Simulation summary

- NbMoSe5 (space group P21/m): r2SCAN+rVV10 ρλ along the worst axis 835 ×10⁻¹⁶ Ω m²